DFT results

- bare (10-10) face of AlN, surface Al atom (bonded to 3 N, and to N of the adsorbate; level with the adsorbate-free surface's top heavy atom; one of 2 alike) beside adsorbed HfCp(NMe2)3 (with a ligand detached from its metal), at a coverage of 0.59/nm²: PBEsol ΔSCF on r²SCAN+rVV10 geometries (remark: its lab check passed, but had no case like this; partly dissociated, with a bond stretched by over 18%; at best metastable, as a reacted form is lower) ΔBE(Al 2p3/2) vs. the substrate peak 0.48 eV
- bare Ta(110), Al atom (in C2H5Al; bonded to 2 C, and to 3 Ta of the surface) of reacted AlMe2Cl (split into C2H5Al (on Ta), H (on Ta) and Cl (on Ta)), coverage 0.81 per nm²: r²SCAN ΔSCF on r²SCAN+rVV10 geometries (remark: not checked against measurements; other products may be lower) vacuum-referenced Al 2p3/2 BE shift (adsorbate-free substrate's work function added) from the vapor-phase Me2AlCl value for Al with bonds to 2 C and Cl -3.13 eV, initial-state part of the Al 2p3/2 shift (relative to Al bonded to 2 C and Cl in gaseous AlMe2Cl, after adding the adsorbate-free surface's work function) 0.31 eV, final-state (screening) part of the Al 2p3/2 shift (relative to Al bonded to 2 C and Cl in gaseous AlMe2Cl, after adding the adsorbate-free surface's work function) -3.44 eV